When Pd3Pt2Sb2 (C2/m) is calculated with r²SCAN, the mean net atomic charge of Pd from Bader analysis is -0.17 e, the mean net atomic charge of Pt from Bader analysis is -0.50 e and the mean net atomic charge of Sb from Bader analysis is 0.76 e.
We ran r2SCAN+rVV10 on Na6SrBr8 (Fm-3m) and found that its mean net atomic charge of Na from Bader analysis is 0.88 e, its mean net atomic charge of Sr from Bader analysis is 1.55 e and its mean net atomic charge of Br from Bader analysis is -0.85 e.
We ran r²SCAN on Zn$_2$Pd$_9$Cr (P4/mmm, no. 123) and found that its mean net atomic charge of Cr from Bader analysis is 1.04 e, its mean net atomic charge of Pd from Bader analysis is -0.24 e and its mean net atomic charge of Zn from Bader analysis is 0.57 e.
We ran r2SCAN+rVV10 on C$_2$H$_9$ClFeN$_3$O$_3$S (P-1, no. 2) and found that its mean net atomic charge of Cl from Bader analysis is -0.75 e.
When ZnNa$_2$Po$_2$ (Ibam, no. 72) is calculated with r2SCAN+rVV10, the mean net atomic charge of Na from Bader analysis is 0.84 e, the mean net atomic charge of Zn from Bader analysis is 0.38 e and the mean net atomic charge of Po from Bader analysis is -1.03 e.
When SrBiInCl6 (P-31c) is calculated with r2SCAN+rVV10, the mean net atomic charge of Sr from Bader analysis is 1.63 e, the mean net atomic charge of Bi from Bader analysis is 1.75 e, the mean net atomic charge of In from Bader analysis is 0.85 e and the mean net atomic charge of Cl from Bader analysis is -0.71 e.
We ran r²SCAN on Pt$_9$Ti$_2$Sc (P4/mmm, no. 123) and found that its mean net atomic charge of Sc from Bader analysis is 1.72 e, its mean net atomic charge of Ti from Bader analysis is 1.70 e and its mean net atomic charge of Pt from Bader analysis is -0.57 e.
When Ta$_4$LaGe$_2$ (Cmmm, no. 65) is calculated with r²SCAN, the mean net atomic charge of La from Bader analysis is 1.39 e, the mean net atomic charge of Ta from Bader analysis is 0.27 e and the mean net atomic charge of Ge from Bader analysis is -1.23 e.
We ran r²SCAN on SnGaInZn (F-43m, no. 216) and found that its mean net atomic charge of Zn from Bader analysis is -0.02 e, its mean net atomic charge of In from Bader analysis is 0.17 e, its mean net atomic charge of Ga from Bader analysis is -0.08 e and its mean net atomic charge of Sn from Bader analysis is -0.07 e.
When C$_{17}$H$_{20}$AlNS (P-1, no. 2) is calculated with r2SCAN+rVV10, the mean net atomic charge of N from Bader analysis is -1.44 e, the mean net atomic charge of H from Bader analysis is 0.02 e, the mean net atomic charge of Al from Bader analysis is 2.39 e, the mean net atomic charge of C from Bader analysis is -0.10 e and the mean net atomic charge of S from Bader analysis is 0.31 e.
We ran r2SCAN+rVV10 on C10H4Br2O3 (P21/c) and found that its mean net atomic charge of C from Bader analysis is 0.30 e, its mean net atomic charge of H from Bader analysis is 0.14 e, its mean net atomic charge of O from Bader analysis is -1.19 e and its mean net atomic charge of Br from Bader analysis is -0.01 e.
We ran r²SCAN on Ca4Zn3Si (Pmm2) and found that its mean net atomic charge of Ca from Bader analysis is 1.33 e, its mean net atomic charge of Zn from Bader analysis is -1.21 e and its mean net atomic charge of Si from Bader analysis is -1.71 e.
When Pt$_6$VTa (P4/mmm, no. 123) is calculated with r²SCAN, the mean net atomic charge of Ta from Bader analysis is 1.87 e, the mean net atomic charge of V from Bader analysis is 1.37 e and the mean net atomic charge of Pt from Bader analysis is -0.54 e.
We ran r²SCAN on ordered Na$_{0.5}$Li$_{1.5}$RuO$_3$ (C2/m, no. 12) and found that its mean net atomic charge of Na from Bader analysis is 0.86 e, its mean net atomic charge of Li from Bader analysis is 0.91 e, its mean net atomic charge of Ru from Bader analysis is 1.77 e and its mean net atomic charge of O from Bader analysis is -1.19 e.
We ran r²SCAN on rock-salt CuBr and found that its mean net atomic charge of Cu from Bader analysis is 0.59 e and its mean net atomic charge of Br from Bader analysis is -0.59 e.
We ran r2SCAN+rVV10 on NiSr (R-3m, no. 166) and found that its mean net atomic charge of Sr from Bader analysis is 0.87 e and its mean net atomic charge of Ni from Bader analysis is -0.87 e.